According to scalar-relativistic ωB97M-V, the H + Bi system (two neutral atoms in free space) (zero of energy at infinitely separated atoms, lowest electronic state obtained) (remark: not checked against measurements; lacks spin-orbit coupling, which matters here) has a V(r = 0.5 Å) of 151.3 eV, a V(r = 0.6 Å) of 87.07 eV, a V(r = 0.7 Å) of 52.49 eV, a V(r = 0.8 Å) of 32.30 eV, a V(r = 0.9 Å) of 19.72 eV and a V(r = 1 Å) of 11.60 eV.

According to scalar-relativistic ωB97M-V, the Cu + Tc system (two neutral atoms in free space) (zero of energy at infinitely separated atoms, lowest electronic state obtained) (remark: not checked against measurements) has a V(r = 2.2 Å) of -1.263 eV.

At the scalar-relativistic ωB97M-V level, the Sn + W system (two neutral atoms in free space) (zero of energy at infinitely separated atoms, lowest electronic state obtained) (remark: not checked against measurements; lacks spin-orbit coupling, which matters here) shows a V(r = 1.1 Å) of 182.9 eV, a V(r = 1.2 Å) of 120.3 eV, a V(r = 1.3 Å) of 79.59 eV, a V(r = 1.4 Å) of 52.58 eV, a V(r = 1.5 Å) of 34.41 eV and a V(r = 1.6 Å) of 22.35 eV.

At the scalar-relativistic CCSD(T) level, the Mn + Co system (two neutral atoms in free space) (zero of energy at infinitely separated atoms, lowest electronic state obtained) (remark: not checked against measurements; less sure, as one determinant describes the pair poorly) shows a V(r = 1.4 Å) of 8.106 eV, a V(r = 1.5 Å) of 4.962 eV, a V(r = 1.6 Å) of 3.224 eV and a V(r = 1.8 Å) of 1.551 eV.

According to scalar-relativistic LDA, the V + Y system (two neutral atoms in free space) (zero of energy at infinitely separated atoms, lowest electronic state obtained) (remark: not checked against measurements) has a V(r = 1.2 Å) of 41.86 eV, a V(r = 1.3 Å) of 24.60 eV, a V(r = 1.4 Å) of 13.58 eV, a V(r = 1.5 Å) of 6.641 eV, a V(r = 1.6 Å) of 2.411 eV and a V(r = 1.8 Å) of -1.256 eV.

At the scalar-relativistic LDA level, an isolated system of two neutral phosphorus atoms (zero of energy at infinitely separated atoms, lowest electronic state obtained) (remark: not checked against measurements) shows a V(r = 1.5 Å) of -1.007 eV, a V(r = 1.6 Å) of -3.813 eV and a V(r = 1.8 Å) of -6.069 eV.

At the scalar-relativistic LDA level, the Ni + La system (two neutral atoms in free space) (zero of energy at infinitely separated atoms, lowest electronic state obtained) (remark: not checked against measurements) shows a V(r = 1.3 Å) of 25.82 eV, a V(r = 1.4 Å) of 13.23 eV, a V(r = 1.5 Å) of 5.395 eV, a V(r = 1.6 Å) of 0.599 eV, a V(r = 1.8 Å) of -3.967 eV and a V(r = 2 Å) of -5.402 eV.

At the scalar-relativistic CCSD(T) level, an isolated pair of neutral Li and Rh atoms (lowest electronic state found, relative to the separate atoms) (remark: not checked against measurements) shows a V(r = 0.1 Å) of 9136.4 eV, a V(r = 0.125 Å) of 6291.4 eV, a V(r = 0.15 Å) of 4553.0 eV, a V(r = 0.2 Å) of 2671.5 eV, a V(r = 0.25 Å) of 1733.6 eV and a V(r = 0.3 Å) of 1173.3 eV.

At the scalar-relativistic r2SCAN level, an isolated pair of neutral Ar and Ga atoms (lowest electronic state found, relative to the separate atoms) (remark: not checked against measurements) shows a V(r = 3 Å) of 0.035 eV and a V(r = 3.25 Å) of -0.002 eV.

According to scalar-relativistic r2SCAN, the Se + Nb system (two neutral atoms in free space) (zero of energy at infinitely separated atoms, lowest electronic state obtained) (remark: not checked against measurements) has a V(r = 1.3 Å) of 46.60 eV, a V(r = 1.4 Å) of 28.85 eV, a V(r = 1.5 Å) of 16.93 eV, a V(r = 1.6 Å) of 8.927 eV, a V(r = 1.8 Å) of 0.032 eV and a V(r = 2 Å) of -3.610 eV.

At the scalar-relativistic Hartree-Fock level, the Li + Ne system (two neutral atoms in free space) (zero of energy at infinitely separated atoms, lowest electronic state obtained) (remark: not checked against measurements) shows a V(r = 0.05 Å) of 6308.5 eV, a V(r = 0.07 Å) of 4060.6 eV, a V(r = 0.1 Å) of 2458.9 eV, a V(r = 0.125 Å) of 1747.1 eV, a V(r = 0.15 Å) of 1291.5 eV and a V(r = 0.2 Å) of 761.4 eV.

At the scalar-relativistic LDA level, the Al + Ta system (two neutral atoms in free space) (zero of energy at infinitely separated atoms, lowest electronic state obtained) (remark: not checked against measurements; lacks spin-orbit coupling, which matters here) shows a V(r = 1.5 Å) of 12.01 eV, a V(r = 1.6 Å) of 7.317 eV, a V(r = 1.8 Å) of 1.712 eV, a V(r = 2 Å) of -0.854 eV, a V(r = 2.2 Å) of -1.940 eV and a V(r = 2.4 Å) of -2.690 eV.